First-principles data

| crystal | case | method | remark | energy relative to 0.875 rock-salt MgO + 0.125 rock-salt BaO [meV per formula unit] |
|---|---|---|---|---|
| rock-salt MgO with 2 Ba for Mg in 16 formula units | one quasi-random cell, stress-free | HSE06 on r2SCAN+rVV10 geometries | not checked against measurements; the rock-salt cell is partly reconstructed | 416.0 |